Computed values

r2SCAN+rVV10 gives a neutral In vacancy in hexagonal Ca$_{3}$Mg$_{3}$In$_{2}$ in P$\bar{6}$2m (24-atom supercell) a density of states within about 0.4 eV of the Fermi level of 0.661 states/eV per atom.
MS-PBEl gives monoclinic ordered Mo$_{0.5}$W$_{0.5}$Ti$_{2}$Al$_{3}$ in Cm (remark: doubtful: it includes the strain energy of another functional's geometry) a formation energy of -0.26 eV per atom.
r2SCAN predicts that the (010) surface of FeCr2S4 in C2/m (4.7 Å film) (remark: doubtful) has a work function of 5.28 eV.
HSE06+D3(BJ) predicts that substitutional P on the Se site (site 2 of 3) in trigonal TaWSSe$_{3}$ in P$\bar{3}$m1 (1 in every 18 substituted) has a density of states within about 0.4 eV of the Fermi level of 0.267 states/eV per atom.
HSE06 gives the (10$\bar{1}$1) surface of rhombohedral ZrTa$_{2}$Ir$_{2}$Ga$_{2}$ in R$\bar{3}$m (7.4 Å thick) a density of states within about 0.2 eV of the Fermi level of 0.440 states/eV per atom.
PBEsol predicts that substitutional Cl on the N site in MAX-phase Zr$_{2}$InN (1 in every 8 substituted) has a density of states within about 0.4 eV of the Fermi level of 0.431 states/eV per atom.
PBEsol+DMFT gives substitutional Co on the As site in tetragonal Ni$_{5}$GaAs in P4/mmm (1 in every 4 substituted) a largest lasting moment of a d shell in the paramagnet of 1.775 μB and a largest instantaneous moment of a d shell of 1.946 μB.
r2SCAN gives the (001) surface of orthorhombic CaPdAs$_{2}$ in Cmcm (4.6 Å thick) a work function of 4.30 eV.
HSE06 gives Ge substituting for P in Sc6P2As3Sb in C2/m (1 in 6) a density of states within about 0.4 eV of the Fermi level of 0.131 states/eV per atom.
r2SCAN+D4 gives a neutral P-on-Ga antisite (site 4 of 4) in Ga6N5P in R3 (24-atom cell, from the pure elements) (remark: doubtful: it includes the strain energy of another functional's geometry) a formation energy of 3.92 eV.
PBEsol gives cubic TiPdZn$_{2}$ in F$\bar{4}$3m a density of states within about 0.4 eV of the Fermi level of 0.479 states/eV per atom.
PBEsol predicts that monoclinic ordered In$_{0.2}$Ga$_{0.2}$Al$_{0.6}$As in Cm has a lowest optical phonon at the zone centre (negative if imaginary) of 53.55 cm⁻¹.